Relaxed structures from a DFT study of these cases:
- a layer of atomic H on the Cu(100) surface; 15.4 H atoms/nm²
- subsurface interstitial H under the Cu(100) surface
- inward diffusion of H at the Cu(100) surface
- outward diffusion of H at the Cu(100) surface
- the transition state for diffusion of H into the Cu(100) surface

They can include metastable forms, forms that only their symmetry keeps from distorting, and reference structures, such as a clean host or a free molecule. Many lattices were held, and may come from another functional. Learned potentials proposed many of the starting structures, and made any amorphous part.

A slab (63 Cu and 9 H atoms), relaxed in rev-vdW-DF2 with the first 18 atoms held:
72
Lattice="7.6515 0 0 0 7.6515 0 0 0 24.3" pbc="T T F"
Cu 1.275 1.275 5.5
Cu 3.826 1.275 5.5
Cu 6.376 1.275 5.5
Cu 1.275 3.826 5.5
Cu 3.826 3.826 5.5
Cu 6.376 3.826 5.5
Cu 1.275 6.376 5.5
Cu 3.826 6.376 5.5
Cu 6.376 6.376 5.5
Cu 0 0 7.303
Cu 2.55 0 7.303
Cu 5.101 0 7.303
Cu 0 2.55 7.303
Cu 2.55 2.55 7.303
Cu 5.101 2.55 7.303
Cu 0 5.101 7.303
Cu 2.55 5.101 7.303
Cu 5.101 5.101 7.303
Cu 1.276 1.276 9.117
Cu 3.826 1.276 9.118
Cu 6.376 1.276 9.117
Cu 1.276 3.826 9.118
Cu 3.826 3.826 9.119
Cu 6.376 3.826 9.118
Cu 1.276 6.376 9.117
Cu 3.826 6.376 9.118
Cu 6.376 6.376 9.117
Cu 0 0 10.936
Cu 2.55 0 10.936
Cu 5.102 0 10.936
Cu 0 2.55 10.936
Cu 2.55 2.551 10.936
Cu 5.101 2.55 10.936
Cu 0 5.102 10.936
Cu 2.55 5.102 10.936
Cu 5.101 5.102 10.936
Cu 1.276 1.276 12.747
Cu 3.826 1.276 12.747
Cu 6.376 1.276 12.748
Cu 1.276 3.826 12.747
Cu 3.826 3.826 12.746
Cu 6.376 3.826 12.747
Cu 1.276 6.376 12.747
Cu 3.826 6.376 12.747
Cu 6.376 6.377 12.747
Cu 0.001 0 14.538
Cu 2.55 0 14.537
Cu 5.102 0.001 14.537
Cu 0 2.55 14.536
Cu 2.55 2.55 14.536
Cu 5.102 2.55 14.536
Cu 0 5.102 14.536
Cu 2.55 5.102 14.535
Cu 5.102 5.102 14.536
Cu 1.277 1.277 16.48
Cu 3.827 1.277 16.478
Cu 6.377 1.276 16.48
Cu 1.275 3.827 16.478
Cu 3.824 3.828 16.475
Cu 6.375 3.826 16.478
Cu 1.277 6.376 16.48
Cu 3.826 6.377 16.479
Cu 6.377 6.376 16.479
H 0.002 2.548 16.938
H 2.552 2.546 16.937
H 5.103 2.548 16.937
H 2.548 5.098 16.939
H 5.099 5.1 16.938
H 7.649 5.099 16.938
H 2.549 7.648 16.938
H 5.098 7.65 16.937
H 7.649 7.65 16.936

A slab (63 Cu and 9 H atoms), relaxed in rev-vdW-DF2 with the first 18 atoms held:
72
Lattice="7.6515 0 0 0 7.6515 0 0 0 24.3" pbc="T T F"
Cu 1.275 1.275 5.5
Cu 3.826 1.275 5.5
Cu 6.376 1.275 5.5
Cu 1.275 3.826 5.5
Cu 3.826 3.826 5.5
Cu 6.376 3.826 5.5
Cu 1.275 6.376 5.5
Cu 3.826 6.376 5.5
Cu 6.376 6.376 5.5
Cu 0 0 7.303
Cu 2.55 0 7.303
Cu 5.101 0 7.303
Cu 0 2.55 7.303
Cu 2.55 2.55 7.303
Cu 5.101 2.55 7.303
Cu 0 5.101 7.303
Cu 2.55 5.101 7.303
Cu 5.101 5.101 7.303
Cu 1.276 1.276 9.119
Cu 3.826 1.276 9.12
Cu 6.376 1.276 9.119
Cu 1.276 3.826 9.119
Cu 3.826 3.826 9.12
Cu 6.375 3.826 9.119
Cu 1.276 6.375 9.119
Cu 3.826 6.375 9.119
Cu 6.376 6.375 9.119
Cu 0 2.549 10.933
Cu 2.55 2.549 10.933
Cu 5.101 2.549 10.933
Cu 0 5.1 10.935
Cu 2.55 5.1 10.936
Cu 5.101 5.1 10.936
Cu 0 7.651 10.933
Cu 2.55 7.651 10.933
Cu 5.102 7.651 10.933
Cu 1.276 1.274 12.744
Cu 3.826 1.274 12.744
Cu 6.376 1.274 12.745
Cu 1.276 3.826 12.745
Cu 3.826 3.826 12.744
Cu 6.376 3.826 12.745
Cu 1.276 6.372 12.745
Cu 3.826 6.372 12.744
Cu 6.376 6.372 12.745
Cu 0 2.55 14.531
Cu 2.55 2.55 14.53
Cu 5.102 2.55 14.53
Cu 0 5.099 14.549
Cu 2.551 5.098 14.548
Cu 5.101 5.099 14.548
Cu 0.001 7.645 14.53
Cu 2.55 7.645 14.529
Cu 5.102 7.645 14.53
Cu 1.276 1.27 16.442
Cu 3.826 1.272 16.441
Cu 6.376 1.272 16.442
Cu 1.277 3.814 16.427
Cu 3.826 3.814 16.427
Cu 6.376 3.815 16.427
Cu 1.278 6.379 16.429
Cu 3.827 6.379 16.428
Cu 6.377 6.38 16.428
H 0 2.582 16.878
H 2.551 2.582 16.88
H 5.102 2.581 16.88
H 0.002 7.613 16.881
H 2.551 7.613 16.883
H 5.102 7.612 16.882
H 1.276 5.096 17.445
H 3.827 5.097 17.445
H 6.377 5.097 17.445

A slab (63 Cu and 9 H atoms), relaxed in rev-vdW-DF2 with the first 18 atoms held:
72
Lattice="7.6515 0 0 0 7.6515 0 0 0 24.3" pbc="T T F"
Cu 1.275 1.275 5.5
Cu 3.826 1.275 5.5
Cu 6.376 1.275 5.5
Cu 1.275 3.826 5.5
Cu 3.826 3.826 5.5
Cu 6.376 3.826 5.5
Cu 1.275 6.376 5.5
Cu 3.826 6.376 5.5
Cu 6.376 6.376 5.5
Cu 0 0 7.303
Cu 2.55 0 7.303
Cu 5.101 0 7.303
Cu 0 2.55 7.303
Cu 2.55 2.55 7.303
Cu 5.101 2.55 7.303
Cu 0 5.101 7.303
Cu 2.55 5.101 7.303
Cu 5.101 5.101 7.303
Cu 1.276 1.276 9.116
Cu 3.826 1.276 9.116
Cu 6.376 1.276 9.116
Cu 1.276 3.826 9.116
Cu 3.826 3.826 9.116
Cu 6.376 3.826 9.116
Cu 1.276 6.376 9.116
Cu 3.826 6.376 9.116
Cu 6.376 6.377 9.116
Cu 0 0.002 10.928
Cu 2.551 0.002 10.928
Cu 5.101 0.002 10.928
Cu 0 2.55 10.928
Cu 2.551 2.551 10.928
Cu 5.101 2.551 10.928
Cu 0.001 5.102 10.925
Cu 2.551 5.102 10.925
Cu 5.102 5.102 10.925
Cu 1.275 1.277 12.738
Cu 3.825 1.277 12.739
Cu 6.375 1.277 12.738
Cu 1.277 3.826 12.734
Cu 3.828 3.826 12.735
Cu 6.377 3.826 12.734
Cu 1.278 6.378 12.734
Cu 3.828 6.378 12.734
Cu 6.378 6.378 12.734
Cu 2.548 0.001 14.531
Cu 5.101 0 14.531
Cu 7.65 0.001 14.53
Cu 2.548 2.554 14.531
Cu 5.1 2.553 14.532
Cu 7.649 2.553 14.531
Cu 0.007 5.103 14.515
Cu 2.557 5.103 14.516
Cu 5.108 5.103 14.516
Cu 1.263 1.279 16.371
Cu 3.812 1.278 16.37
Cu 6.364 1.278 16.37
Cu 1.286 3.835 16.4
Cu 3.837 3.836 16.401
Cu 6.386 3.835 16.401
Cu 1.283 6.372 16.4
Cu 3.834 6.372 16.4
Cu 6.383 6.371 16.4
H 0.008 5.104 16.83
H 2.559 5.105 16.831
H 5.11 5.104 16.833
H 1.294 0.011 17.398
H 3.845 0.012 17.398
H 6.396 0.011 17.398
H 1.323 2.545 17.398
H 3.874 2.544 17.398
H 6.424 2.543 17.399

A slab (63 Cu and 9 H atoms), relaxed in rev-vdW-DF2 with the first 18 atoms held:
72
Lattice="7.6515 0 0 0 7.6515 0 0 0 24.3" pbc="T T F"
Cu 1.275 1.275 5.5
Cu 3.826 1.275 5.5
Cu 6.376 1.275 5.5
Cu 1.275 3.826 5.5
Cu 3.826 3.826 5.5
Cu 6.376 3.826 5.5
Cu 1.275 6.376 5.5
Cu 3.826 6.376 5.5
Cu 6.376 6.376 5.5
Cu 0 0 7.303
Cu 2.55 0 7.303
Cu 5.101 0 7.303
Cu 0 2.55 7.303
Cu 2.55 2.55 7.303
Cu 5.101 2.55 7.303
Cu 0 5.101 7.303
Cu 2.55 5.101 7.303
Cu 5.101 5.101 7.303
Cu 1.273 1.278 9.112
Cu 3.826 1.275 9.113
Cu 6.379 1.278 9.112
Cu 1.273 3.822 9.112
Cu 3.826 3.825 9.113
Cu 6.379 3.822 9.112
Cu 1.275 6.375 9.113
Cu 3.826 6.375 9.114
Cu 6.376 6.376 9.113
Cu 0 0.003 10.919
Cu 2.546 0.003 10.927
Cu 5.105 0.003 10.927
Cu 0 2.549 10.939
Cu 2.546 2.549 10.918
Cu 5.105 2.549 10.918
Cu 0 5.097 10.919
Cu 2.546 5.096 10.927
Cu 5.105 5.096 10.927
Cu 1.268 1.281 12.743
Cu 3.825 1.289 12.721
Cu 6.383 1.281 12.743
Cu 1.269 3.817 12.743
Cu 3.826 3.807 12.722
Cu 6.383 3.817 12.743
Cu 1.26 6.374 12.722
Cu 3.826 6.374 12.686
Cu 6.39 6.374 12.722
Cu 2.531 0.019 14.506
Cu 5.119 0.02 14.506
Cu 2.557 2.548 14.54
Cu 5.094 2.549 14.54
Cu 0 5.108 14.539
Cu 2.531 5.08 14.507
Cu 5.121 5.081 14.506
Cu 7.651 7.641 14.54
Cu 0 2.548 14.587
H 3.825 6.375 14.617
Cu 1.285 1.262 16.439
Cu 6.363 1.265 16.439
Cu 1.288 3.836 16.44
Cu 6.366 3.838 16.44
Cu 3.823 1.271 16.468
Cu 3.828 3.831 16.465
Cu 1.28 6.374 16.467
Cu 6.369 6.377 16.466
Cu 3.825 6.376 16.646
H 2.544 0.002 16.96
H 5.104 0.007 16.959
H 7.649 0.15 16.994
H 2.391 2.547 16.999
H 5.261 2.554 16.999
H 0.003 4.928 17.007
H 2.547 5.093 16.959
H 5.108 5.098 16.959

A slab (63 Cu and 9 H atoms), relaxed in rev-vdW-DF2 with the first 18 atoms held:
72
Lattice="7.6515 0 0 0 7.6515 0 0 0 24.3" pbc="T T F"
Cu 1.275 1.275 5.5
Cu 3.826 1.275 5.5
Cu 6.376 1.275 5.5
Cu 1.275 3.826 5.5
Cu 3.826 3.826 5.5
Cu 6.376 3.826 5.5
Cu 1.275 6.376 5.5
Cu 3.826 6.376 5.5
Cu 6.376 6.376 5.5
Cu 0 0 7.303
Cu 2.55 0 7.303
Cu 5.101 0 7.303
Cu 0 2.55 7.303
Cu 2.55 2.55 7.303
Cu 5.101 2.55 7.303
Cu 0 5.101 7.303
Cu 2.55 5.101 7.303
Cu 5.101 5.101 7.303
Cu 1.274 1.276 9.114
Cu 3.826 1.282 9.115
Cu 6.377 1.276 9.114
Cu 1.274 3.825 9.114
Cu 3.826 3.818 9.115
Cu 6.377 3.825 9.114
Cu 1.276 6.376 9.119
Cu 3.826 6.376 9.113
Cu 6.375 6.376 9.119
Cu 0 0.003 10.926
Cu 2.552 0.004 10.923
Cu 5.099 0.004 10.923
Cu 0 2.551 10.927
Cu 2.541 2.55 10.93
Cu 5.11 2.55 10.93
Cu 0 5.1 10.927
Cu 2.552 5.097 10.922
Cu 5.099 5.097 10.922
Cu 1.267 1.277 12.746
Cu 3.825 1.293 12.728
Cu 6.383 1.277 12.746
Cu 1.268 3.826 12.747
Cu 3.825 3.807 12.728
Cu 6.383 3.826 12.747
Cu 1.274 6.377 12.719
Cu 3.825 6.376 12.72
Cu 6.377 6.377 12.719
Cu 2.568 0.011 14.497
Cu 5.081 0.011 14.497
Cu 7.651 0.037 14.544
Cu 2.539 2.552 14.542
Cu 5.111 2.552 14.542
Cu 2.569 5.095 14.496
Cu 5.081 5.095 14.496
Cu 7.651 5.066 14.543
Cu 0 2.55 14.584
H 7.648 6.376 15.662
Cu 3.825 1.276 16.431
Cu 3.825 3.844 16.43
Cu 1.295 1.263 16.469
Cu 6.355 1.262 16.469
Cu 1.295 3.84 16.468
Cu 6.355 3.841 16.468
Cu 1.444 6.376 16.452
Cu 3.823 6.385 16.473
Cu 6.202 6.375 16.454
H 2.481 2.55 16.897
H 5.169 2.549 16.896
H 2.485 0.019 17.022
H 5.165 0.02 17.024
H 2.484 5.078 17.024
H 5.166 5.077 17.025
H 0 1.046 17.46
H 0 4.05 17.46

A slab (63 Cu and 9 H atoms), relaxed in rev-vdW-DF2 with the first 18 atoms held:
72
Lattice="7.6515 0 0 0 7.6515 0 0 0 24.3" pbc="T T F"
Cu 1.275 1.275 5.5
Cu 3.826 1.275 5.5
Cu 6.376 1.275 5.5
Cu 1.275 3.826 5.5
Cu 3.826 3.826 5.5
Cu 6.376 3.826 5.5
Cu 1.275 6.376 5.5
Cu 3.826 6.376 5.5
Cu 6.376 6.376 5.5
Cu 0 0 7.303
Cu 2.55 0 7.303
Cu 5.101 0 7.303
Cu 0 2.55 7.303
Cu 2.55 2.55 7.303
Cu 5.101 2.55 7.303
Cu 0 5.101 7.303
Cu 2.55 5.101 7.303
Cu 5.101 5.101 7.303
Cu 1.273 1.277 9.112
Cu 3.826 1.276 9.114
Cu 6.379 1.277 9.112
Cu 1.274 3.824 9.112
Cu 3.826 3.823 9.112
Cu 6.378 3.824 9.112
Cu 1.274 6.377 9.112
Cu 3.826 6.378 9.113
Cu 6.378 6.377 9.112
Cu 0 0 10.92
Cu 2.545 0.001 10.925
Cu 5.107 0.001 10.926
Cu 0 2.552 10.924
Cu 2.545 2.552 10.926
Cu 5.106 2.552 10.926
Cu 0 5.098 10.934
Cu 2.547 5.099 10.916
Cu 5.105 5.099 10.916
Cu 1.262 1.282 12.735
Cu 3.826 1.281 12.703
Cu 6.389 1.282 12.735
Cu 1.268 3.82 12.743
Cu 3.826 3.824 12.713
Cu 6.384 3.82 12.743
Cu 1.269 6.373 12.728
Cu 3.826 6.374 12.698
Cu 6.383 6.373 12.728
Cu 0 0 14.538
Cu 2.527 2.578 14.541
Cu 5.125 2.578 14.541
Cu 0 5.106 14.533
Cu 2.571 5.107 14.494
Cu 5.081 5.108 14.494
Cu 2.53 7.617 14.511
Cu 5.122 7.617 14.511
H 3.826 1.273 14.623
Cu 0 2.544 14.595
Cu 1.295 3.843 16.424
Cu 6.357 3.844 16.424
Cu 1.293 6.363 16.424
Cu 6.36 6.364 16.425
Cu 1.277 1.258 16.473
Cu 6.373 1.259 16.473
Cu 3.826 3.873 16.473
Cu 3.826 6.385 16.501
Cu 3.825 1.299 16.622
H 2.542 0.023 16.946
H 5.107 0.024 16.946
H 0 5.009 16.933
H 2.442 2.523 16.985
H 5.209 2.525 16.984
H 2.537 5.087 16.98
H 5.115 5.089 16.981
H 7.65 0.35 17.158

A slab (63 Cu and 9 H atoms), relaxed in rev-vdW-DF2 with the first 18 atoms held:
72
Lattice="7.6515 0 0 0 7.6515 0 0 0 24.3" pbc="T T F"
Cu 1.275 1.275 5.5
Cu 3.826 1.275 5.5
Cu 6.376 1.275 5.5
Cu 1.275 3.826 5.5
Cu 3.826 3.826 5.5
Cu 6.376 3.826 5.5
Cu 1.275 6.376 5.5
Cu 3.826 6.376 5.5
Cu 6.376 6.376 5.5
Cu 0 0 7.303
Cu 2.55 0 7.303
Cu 5.101 0 7.303
Cu 0 2.55 7.303
Cu 2.55 2.55 7.303
Cu 5.101 2.55 7.303
Cu 0 5.101 7.303
Cu 2.55 5.101 7.303
Cu 5.101 5.101 7.303
Cu 1.276 1.278 9.114
Cu 3.826 1.278 9.113
Cu 6.376 1.278 9.114
Cu 1.271 3.826 9.111
Cu 3.826 3.826 9.115
Cu 6.381 3.826 9.111
Cu 1.274 6.374 9.113
Cu 3.826 6.376 9.113
Cu 6.377 6.374 9.113
Cu 2.549 0 10.928
Cu 5.102 -0.001 10.928
Cu 0 2.553 10.923
Cu 2.546 2.555 10.926
Cu 5.105 2.555 10.926
Cu 0 5.1 10.938
Cu 2.545 5.101 10.917
Cu 5.106 5.101 10.917
Cu 0 7.651 10.917
Cu 1.262 1.282 12.725
Cu 3.826 1.292 12.694
Cu 6.39 1.282 12.725
Cu 1.269 3.828 12.746
Cu 3.826 3.839 12.73
Cu 6.382 3.828 12.746
Cu 1.267 6.371 12.733
Cu 3.826 6.355 12.71
Cu 6.385 6.371 12.733
Cu 0 0.006 14.531
Cu 2.522 2.583 14.538
Cu 5.13 2.583 14.538
Cu 2.552 5.104 14.534
Cu 5.1 5.104 14.534
Cu 2.545 7.623 14.482
Cu 5.106 7.623 14.482
H 3.826 1.297 14.613
Cu 0 2.542 14.573
Cu 0 5.105 14.569
Cu 1.295 1.249 16.419
Cu 6.356 1.249 16.419
Cu 1.296 6.398 16.407
Cu 6.356 6.397 16.407
Cu 1.272 3.825 16.475
Cu 3.826 3.845 16.473
Cu 6.38 3.824 16.475
Cu 3.826 6.389 16.486
Cu 3.825 1.279 16.632
H 2.489 2.549 16.948
H 5.163 2.549 16.946
H 2.548 0.007 16.967
H 5.103 0.008 16.967
H 2.467 5.097 16.951
H 5.184 5.097 16.95
H 7.651 7.619 16.952
H 0 3.771 17.519

A slab (63 Cu and 9 H atoms), relaxed in rev-vdW-DF2 with the first 18 atoms held:
72
Lattice="7.6515 0 0 0 7.6515 0 0 0 24.3" pbc="T T F"
Cu 1.275 1.275 5.5
Cu 3.826 1.275 5.5
Cu 6.376 1.275 5.5
Cu 1.275 3.826 5.5
Cu 3.826 3.826 5.5
Cu 6.376 3.826 5.5
Cu 1.275 6.376 5.5
Cu 3.826 6.376 5.5
Cu 6.376 6.376 5.5
Cu 0 0 7.303
Cu 2.55 0 7.303
Cu 5.101 0 7.303
Cu 0 2.55 7.303
Cu 2.55 2.55 7.303
Cu 5.101 2.55 7.303
Cu 0 5.101 7.303
Cu 2.55 5.101 7.303
Cu 5.101 5.101 7.303
Cu 1.275 1.275 9.111
Cu 3.825 1.274 9.107
Cu 6.376 1.275 9.111
Cu 1.275 3.825 9.112
Cu 3.825 3.827 9.107
Cu 6.376 3.825 9.112
Cu 1.277 6.375 9.107
Cu 3.825 6.375 9.114
Cu 6.374 6.375 9.107
Cu 2.548 0 10.921
Cu 5.102 0 10.921
Cu 2.558 2.549 10.915
Cu 5.092 2.549 10.915
Cu 7.651 2.548 10.901
Cu 2.548 5.099 10.92
Cu 5.101 5.099 10.92
Cu 7.651 5.108 10.915
Cu 7.651 7.64 10.915
Cu 1.299 1.248 12.746
Cu 6.351 1.248 12.746
Cu 3.825 1.28 12.736
Cu 1.299 3.849 12.745
Cu 3.825 3.816 12.736
Cu 6.35 3.849 12.745
Cu 1.267 6.374 12.735
Cu 3.825 6.373 12.712
Cu 6.382 6.374 12.735
H 7.65 2.549 12.78
Cu 2.562 5.112 14.512
Cu 5.086 5.112 14.512
Cu 2.562 7.634 14.512
Cu 5.086 7.635 14.512
Cu 2.563 2.547 14.551
Cu 5.086 2.547 14.551
Cu 7.65 2.547 14.632
Cu 7.65 5.113 14.551
Cu 7.65 7.633 14.552
Cu 1.292 1.254 16.429
Cu 6.356 1.254 16.43
Cu 1.292 3.842 16.429
Cu 6.356 3.842 16.429
Cu 3.824 1.266 16.479
Cu 3.824 3.836 16.478
Cu 1.284 6.373 16.478
Cu 3.824 6.374 16.464
Cu 6.364 6.373 16.478
H 2.539 0.009 16.958
H 5.108 0.008 16.958
H 7.649 0.12 16.974
H 2.429 2.548 16.974
H 5.222 2.547 16.975
H 7.65 4.978 16.976
H 2.539 5.089 16.962
H 5.11 5.088 16.962

A slab (63 Cu and 9 H atoms), relaxed in rev-vdW-DF2 with the first 18 atoms held:
72
Lattice="7.6515 0 0 0 7.6515 0 0 0 24.3" pbc="T T F"
Cu 1.275 1.275 5.5
Cu 3.826 1.275 5.5
Cu 6.376 1.275 5.5
Cu 1.275 3.826 5.5
Cu 3.826 3.826 5.5
Cu 6.376 3.826 5.5
Cu 1.275 6.376 5.5
Cu 3.826 6.376 5.5
Cu 6.376 6.376 5.5
Cu 0 0 7.303
Cu 2.55 0 7.303
Cu 5.101 0 7.303
Cu 0 2.55 7.303
Cu 2.55 2.55 7.303
Cu 5.101 2.55 7.303
Cu 0 5.101 7.303
Cu 2.55 5.101 7.303
Cu 5.101 5.101 7.303
Cu 1.271 1.285 9.112
Cu 3.826 1.286 9.107
Cu 6.38 1.285 9.112
Cu 1.269 3.826 9.117
Cu 3.826 3.826 9.123
Cu 6.382 3.826 9.117
Cu 1.271 6.368 9.111
Cu 3.826 6.366 9.108
Cu 6.381 6.368 9.111
Cu 0 0.001 10.939
Cu 2.482 0.001 10.889
Cu 5.169 0.001 10.889
Cu 0 2.553 10.947
Cu 2.542 2.561 10.937
Cu 5.109 2.561 10.937
Cu 0 5.1 10.947
Cu 2.542 5.092 10.937
Cu 5.11 5.092 10.937
H 3.826 0.002 11.87
Cu 1.262 1.288 12.769
Cu 6.39 1.288 12.769
Cu 3.826 1.368 12.813
Cu 1.27 3.827 12.773
Cu 3.826 3.827 12.773
Cu 6.381 3.827 12.773
Cu 3.825 6.286 12.812
Cu 1.261 6.366 12.769
Cu 6.39 6.366 12.769
Cu 2.561 0.001 14.531
Cu 5.092 0.001 14.531
Cu 0 0.002 14.559
Cu 0 2.554 14.609
Cu 2.535 2.561 14.583
Cu 5.116 2.561 14.583
Cu -0.001 5.101 14.604
Cu 2.535 5.094 14.584
Cu 5.116 5.094 14.583
Cu 1.294 1.253 16.441
Cu 6.359 1.252 16.441
Cu 1.295 6.402 16.446
Cu 6.358 6.401 16.446
Cu 3.827 1.271 16.495
Cu 1.266 3.826 16.519
Cu 3.824 3.829 16.5
Cu 6.381 3.827 16.518
Cu 3.827 6.392 16.492
H 2.538 0.005 16.967
H 5.115 0.005 16.969
H 2.472 2.557 16.961
H 5.177 2.556 16.958
H 2.461 5.092 16.966
H 5.184 5.092 16.967
H 0.001 7.627 16.98
H 7.649 3.852 17.569

A slab (63 Cu and 9 H atoms), relaxed in rev-vdW-DF2 with the first 18 atoms held:
72
Lattice="7.6515 0 0 0 7.6515 0 0 0 24.3" pbc="T T F"
Cu 1.275 1.275 5.5
Cu 3.826 1.275 5.5
Cu 6.376 1.275 5.5
Cu 1.275 3.826 5.5
Cu 3.826 3.826 5.5
Cu 6.376 3.826 5.5
Cu 1.275 6.376 5.5
Cu 3.826 6.376 5.5
Cu 6.376 6.376 5.5
Cu 0 0 7.303
Cu 2.55 0 7.303
Cu 5.101 0 7.303
Cu 0 2.55 7.303
Cu 2.55 2.55 7.303
Cu 5.101 2.55 7.303
Cu 0 5.101 7.303
Cu 2.55 5.101 7.303
Cu 5.101 5.101 7.303
Cu 1.274 1.273 9.111
Cu 3.825 1.273 9.116
Cu 6.379 1.277 9.115
Cu 1.274 3.828 9.111
Cu 3.825 3.827 9.116
Cu 6.379 3.823 9.115
Cu 1.273 6.376 9.116
Cu 3.824 6.376 9.11
Cu 6.378 6.376 9.113
Cu -0.001 0 10.93
Cu 0.01 2.55 10.926
Cu 2.54 2.549 10.919
Cu 5.101 2.549 10.903
Cu -0.001 5.1 10.929
Cu 2.548 5.104 10.93
Cu 5.102 5.108 10.921
Cu 2.548 7.647 10.931
Cu 5.103 7.642 10.922
Cu 1.27 1.282 12.749
Cu 3.796 1.252 12.748
Cu 1.27 3.816 12.749
Cu 3.796 3.848 12.747
Cu 1.258 6.374 12.737
Cu 3.845 6.374 12.735
Cu 6.405 1.251 12.761
H 5.111 2.55 12.758
Cu 6.405 3.851 12.76
Cu 6.375 6.376 12.755
Cu 2.545 5.124 14.501
Cu 2.545 7.623 14.501
Cu 0.001 -0.001 14.553
Cu 0.009 2.55 14.598
Cu 2.535 2.548 14.558
Cu 5.092 2.55 14.624
Cu 0 5.102 14.553
Cu 5.101 5.109 14.559
Cu 5.102 7.642 14.558
Cu 1.296 1.248 16.436
Cu 3.794 1.243 16.411
Cu 1.296 3.851 16.435
Cu 3.794 3.856 16.41
Cu 6.373 1.282 16.494
Cu 6.372 3.818 16.493
Cu 1.283 6.375 16.457
Cu 3.803 6.374 16.495
Cu 6.37 6.376 16.48
H 5.107 0.071 16.938
H 7.64 0.075 16.94
H 2.505 2.55 16.934
H 5.107 5.03 16.94
H 7.64 5.025 16.938
H 2.548 0.012 16.977
H 2.547 5.087 16.978
H 6.383 2.55 17.549

A slab (63 Cu and 9 H atoms), relaxed in rev-vdW-DF2 with the first 18 atoms held:
72
Lattice="7.6515 0 0 0 7.6515 0 0 0 24.3" pbc="T T F"
Cu 1.275 1.275 5.5
Cu 3.826 1.275 5.5
Cu 6.376 1.275 5.5
Cu 1.275 3.826 5.5
Cu 3.826 3.826 5.5
Cu 6.376 3.826 5.5
Cu 1.275 6.376 5.5
Cu 3.826 6.376 5.5
Cu 6.376 6.376 5.5
Cu 0 0 7.303
Cu 2.55 0 7.303
Cu 5.101 0 7.303
Cu 0 2.55 7.303
Cu 2.55 2.55 7.303
Cu 5.101 2.55 7.303
Cu 0 5.101 7.303
Cu 2.55 5.101 7.303
Cu 5.101 5.101 7.303
Cu 1.274 1.274 9.118
Cu 3.818 1.272 9.111
Cu 6.386 1.273 9.11
Cu 1.274 3.824 9.121
Cu 3.817 3.825 9.108
Cu 6.387 3.824 9.108
Cu 1.274 6.379 9.119
Cu 3.818 6.379 9.111
Cu 6.384 6.38 9.11
Cu 0.001 0.002 10.944
Cu 2.548 0.001 10.943
Cu 5.104 0.001 10.941
Cu 0.01 2.546 10.946
Cu 2.541 2.545 10.938
Cu 5.102 2.478 10.888
Cu 0.009 5.105 10.94
Cu 2.541 5.104 10.939
Cu 5.105 5.17 10.887
H 5.114 3.823 11.857
Cu 3.821 6.381 12.748
Cu 1.271 1.283 12.77
Cu 3.82 1.273 12.769
Cu 6.388 1.272 12.78
Cu 1.274 3.821 12.777
Cu 3.761 3.814 12.827
Cu 6.452 3.816 12.843
Cu 1.27 6.377 12.76
Cu 6.389 6.382 12.77
Cu 2.555 7.645 14.541
Cu 5.095 7.642 14.539
Cu 0.01 2.54 14.641
Cu 2.544 2.539 14.59
Cu 5.099 2.537 14.597
Cu 0.011 5.116 14.587
Cu 2.55 5.124 14.555
Cu 5.093 5.12 14.56
Cu 0.007 7.65 14.574
Cu 1.293 1.262 16.486
Cu 3.826 1.258 16.497
Cu 6.37 1.252 16.48
Cu 1.288 3.846 16.482
Cu 3.82 3.842 16.482
Cu 6.365 3.842 16.469
Cu 1.288 6.385 16.492
Cu 3.823 6.384 16.514
Cu 6.367 6.378 16.492
H 2.535 0.027 17.012
H 5.121 0.012 16.98
H 0.008 0.167 17.043
H 5.26 2.541 16.985
H 2.418 2.559 17
H 7.648 4.971 17.009
H 2.538 5.098 16.965
H 5.114 5.087 16.956

A slab (63 Cu and 9 H atoms), relaxed in rev-vdW-DF2 with the first 18 atoms held:
72
Lattice="7.6515 0 0 0 7.6515 0 0 0 24.3" pbc="T T F"
Cu 1.275 1.275 5.5
Cu 3.826 1.275 5.5
Cu 6.376 1.275 5.5
Cu 1.275 3.826 5.5
Cu 3.826 3.826 5.5
Cu 6.376 3.826 5.5
Cu 1.275 6.376 5.5
Cu 3.826 6.376 5.5
Cu 6.376 6.376 5.5
Cu 0 0 7.303
Cu 2.55 0 7.303
Cu 5.101 0 7.303
Cu 0 2.55 7.303
Cu 2.55 2.55 7.303
Cu 5.101 2.55 7.303
Cu 0 5.101 7.303
Cu 2.55 5.101 7.303
Cu 5.101 5.101 7.303
Cu 1.278 1.277 9.114
Cu 3.826 1.278 9.119
Cu 6.373 1.278 9.114
Cu 1.274 3.824 9.119
Cu 3.826 3.824 9.117
Cu 6.377 3.824 9.119
Cu 1.278 6.377 9.121
Cu 3.826 6.377 9.113
Cu 6.374 6.377 9.121
Cu 0 0.012 10.926
Cu 2.554 0.002 10.936
Cu 5.097 0.002 10.936
Cu 0 2.541 10.932
Cu 2.55 2.551 10.936
Cu 5.101 2.551 10.936
Cu 0 5.103 10.909
Cu 2.558 5.1 10.929
Cu 5.093 5.1 10.929
Cu 3.825 1.293 12.748
Cu 3.825 6.36 12.746
Cu 1.268 1.28 12.757
Cu 6.382 1.28 12.757
Cu 1.301 3.795 12.768
Cu 3.826 3.828 12.765
Cu 6.351 3.795 12.769
H 0.001 5.092 12.76
Cu 1.299 6.405 12.755
Cu 6.352 6.405 12.756
Cu 2.573 0.005 14.514
Cu 5.076 0.005 14.515
Cu 7.65 0.014 14.566
Cu 0 2.539 14.605
Cu 2.55 2.549 14.565
Cu 5.101 2.55 14.566
Cu 0 5.108 14.636
Cu 2.557 5.101 14.573
Cu 5.095 5.102 14.573
Cu 1.298 1.25 16.448
Cu 6.351 1.25 16.448
Cu 1.301 6.401 16.431
Cu 6.351 6.402 16.431
Cu 3.823 1.271 16.478
Cu 1.268 3.82 16.509
Cu 3.826 3.834 16.491
Cu 6.385 3.821 16.508
Cu 3.825 6.395 16.507
H 2.481 2.551 16.944
H 5.171 2.554 16.941
H 2.48 5.089 16.947
H 5.173 5.092 16.947
H 7.651 0.028 16.951
H 2.544 7.647 16.975
H 5.108 7.65 16.973
H 0.001 3.776 17.562
